First-principles data

DFT-LDA gives Hf2ZrTiPt4S16 [C2/m] (remark: doubtful: it includes the strain energy of another functional's geometry) an enthalpy of mixing ΔH_mix from the P2/m end members HfZrPt2S8 and HfTiPt2S8 of -0.778 meV per atom.